Simulation summary

The recoil ejection of HfF2 from the surface of (001)-oriented fluorinated monoclinic HfO$_{2}$ with 7.6 bridging F per nm² (collective kick of the HfF$_{2}$ unit (shared ligands in) along the surface normal, outward, 4 Hf–O and 2 F–Hf bonds to the surface, Hf at −1.13 Å relative to the highest atom, 1.06 nm² cell, 0 K) was studied in r²SCAN molecular dynamics (remark: not checked against measurements; may be off, as the trajectory didn't conserve energy well), where its outward kinetic energy left to the HfF2O once it has escaped (estimated after a recoil of 15.49 eV) equals 0.01 eV.